Task: estimate the HSEsol result for the (110) surface of As2 Ba1 Ca1 Zn1 (#36) (12.5 Å thick film) (remark: doubtful: it includes the strain energy of another functional's geometry).
Answer: E_surf 0.9 J m-2

Q: What does PBEsol give for the (101) surface of IrNi5Zn4 (P4/mmm) (7.8 Å film)?
A: The E_surf is 2.2 J m-2.

Q: What does MACE-MPA-0 (machine-learned potential) give for the (112̄0) surface of Bi1 C2 In1 Nb4 (#187) (4.9 Å thick film)?
A: The E_surf is 1.7 J m-2.

Q: What does PBEsol give for the (001) surface of Cu6 Pd1 Pt5 (#10) (19.5 Å thick film)?
A: The E_surf is 1.7 J m-2.

Task: estimate the r²SCAN result for the (11-20) surface of TiVMo2N4 (P3m1) (4.2 Å film).
Answer: E_surf 2.6 J m-2

Q: What does PBEsol give for the (100) surface of As1 Ge1 Nb1 (#129) (7.1 Å thick film)?
A: The E_surf is 1.7 J m-2.

Task: estimate the r²SCAN result for the (112̄0) surface of As2 Au1 Cs5 (#166) (15.3 Å thick film).
Answer: E_surf 0.3 J m-2

Task: estimate the mBEEF result for the (100) surface of BaYNO (Pca21) (3.6 Å film) (remark: doubtful: it includes the strain energy of another functional's geometry).
Answer: E_surf 0.7 J m-2

Task: estimate the HSE06 result for the (112̄0) surface of Ba2 H1 N1 (#164) (3.9 Å thick film).
Answer: E_surf 0.3 J m-2

Task: estimate the HSE06 result for the (010) surface of Ag1 Pt1 Y1 (#63) (4.8 Å thick film) (remark: doubtful: it includes the strain energy of another functional's geometry).
Answer: E_surf 1.5 J m-2

Task: estimate the HSE06 result for the (100) surface of B2 C2 Sr1 (#127) (5.4 Å thick film) (remark: doubtful: it includes the strain energy of another functional's geometry).
Answer: E_surf 2.0 J m-2

Q: What does PET-OMat-S (machine-learned potential) give for the (100) surface of O1 Se1 U1 (#129) (3.8 Å thick film)?
A: The E_surf is 0.4 J m-2.

Task: estimate the PBEsol result for the (010) surface of I5 In1 Tl4 (#71) (3.4 Å thick film).
Answer: E_surf 0.1 J m-2

Task: estimate the r²SCAN+rVV10 result for the (010) surface of Ge1 Mn6 V5 (#65) (18.1 Å thick film) (remark: doubtful: it includes the strain energy of another functional's geometry).
Answer: E_surf 2.6 J m-2

Task: estimate the HSE06 result for the (100) surface of In1 Pd3 (#59) (4.6 Å thick film) (remark: doubtful: it includes the strain energy of another functional's geometry).
Answer: E_surf 1.2 J m-2

Task: estimate the HSE06 result for the (11-20) surface of IrO3 (R-3c) (7.2 Å film) (remark: doubtful: it includes the strain energy of another functional's geometry).
Answer: E_surf 0.7 J m-2

Q: What does PBEsol give for the (0001) surface of Ag3 Au1 Pt2 (#164) (21.2 Å thick film)?
A: The E_surf is 1.2 J m-2.

Q: What does r²SCAN+rVV10 give for the (10-10) surface of IrF3 (R-3c) (5.7 Å film) (remark: doubtful: it includes the strain energy of another functional's geometry)?
A: The E_surf is 1.7 J m-2.

Task: estimate the vdW-DF-C09 result for the (100) surface of HfPt2Si2 (I4/mmm) (7.9 Å film) (remark: doubtful: it includes the strain energy of another functional's geometry).
Answer: E_surf 1.9 J m-2

Q: What does r²SCAN give for the (110) surface of Al1 Cr1 Cu1 (#129) (8.3 Å thick film)?
A: The E_surf is 2.0 J m-2.

Task: estimate the PBEsol result for the (11-20) surface of VFe4AlSi2 (R-3m) (3.9 Å film) (remark: doubtful).
Answer: E_surf 2.6 J m-2

Q: What does PBEsol give for the (100) surface of C2 Ni1 Sc1 (#129) (10.0 Å thick film)?
A: The E_surf is 2.3 J m-2.

Task: estimate the r²SCAN result for the (010) surface of Sn2Si3C4Ge (Imm2) (6.9 Å film).
Answer: E_surf 1.3 J m-2

Task: estimate the SCAN+rVV10 result for the (11-20) surface of In2Ga2AsSb3 (P3m1) (11.0 Å film) (remark: doubtful: it includes the strain energy of another functional's geometry).
Answer: E_surf 0.4 J m-2